r2SCAN+rVV10 gives the band of the bend of OH bonded to Si (mixed with the Si-O stretch of OH bonded to Si; O-C stretch of CH3 bonded to O; 2 modes per cell) at the reacting site after the step O-H* + Si(nPr)(OMe)3 → O-Si(nPr)(OMe)2* + MeOH on a-SiO$_2$ surface at a coverage of 4.1 OH/nm² (1.5 nm² surface cell) (remark: such values missed their lab check in r2SCAN+rVV10; one small patch, and a learned potential made the glass; the product may have lower forms) a harmonic wavenumber of the band's lowest mode of 1038 cm-1, a harmonic wavenumber of the band's highest mode of 1063 cm-1, a harmonic wavenumber (as seen by a field normal to the surface) of 1062 cm-1 and a harmonic wavenumber (as seen by a field parallel to the surface) of 1051 cm-1.